Calculated properties

Task: estimate the PBE+D3(BJ) result for ScNbTe4 [P-6m2].
Answer: formation energy from the elements -0.58 eV per atom

Q: What does WC give for Sr3Nb2TiO9 [P-3m1] (remark: doubtful: it includes the strain energy of another functional's geometry)?
A: The formation energy from the elements is -3.07 eV per atom.

Task: estimate the DFT-PBE result for ordered Ta0.5Nb0.5P [P-6m2].
Answer: formation energy from the elements -1.00 eV per atom

Task: estimate the revTPSS result for Pb3SSeTe [Cm] (remark: doubtful: it includes the strain energy of another functional's geometry).
Answer: formation energy from the elements -0.45 eV per atom

Task: estimate the MACE-MPA-0 (machine-learned potential) result for ordered Sc0.5Al0.5N [Pmmn].
Answer: formation energy from the elements -1.52 eV per atom

Task: estimate the DFT-PBEsol result for ScTaO4 [Cmmm].
Answer: formation energy from the elements -3.24 eV per atom

Task: estimate the rev-vdW-DF2 result for BP [P-6m2].
Answer: formation energy from the elements -0.02 eV per atom
In experiments on BP (cubic, F-43m), the formation enthalpy is -115.5 kJ/mol (298 K).

Q: What does DFT (LDA) give for Cs2Zn2Sb2SeS5 [Cm]?
A: The formation energy from the elements is -0.81 eV per atom.

Task: estimate the PET-OMat-S (machine-learned potential) result for CoCuSi2 [Pmn21] (remark: doubtful: it relaxed to a cell whose proportions differ from the given one's by over 8%).
Answer: formation energy from the elements -0.19 eV per atom

Q: What does PET-MAD-S 1.6 (machine-learned potential) give for TaAs [P63mc]?
A: The formation energy from the elements is 0.09 eV per atom.

Task: estimate the DFT-PBEsol result for NbC [P63/mmc].
Answer: formation energy from the elements -0.54 eV per atom
Measurements on NbC (Fm-3m) find a formation enthalpy of -138.9 kJ/mol, or -0.7198 eV/atom (298 K).

Q: What does DFT-PBE give for NbWSSe3 [P3m1] (remark: doubtful: it includes the strain energy of another functional's geometry)?
A: The formation energy from the elements is -0.72 eV per atom.